Calculated properties

We ran PET-OMAD-S (machine-learned potential) on ScMgS2 (space group R-3m, no. 166) and found that its bulk modulus is 88 GPa.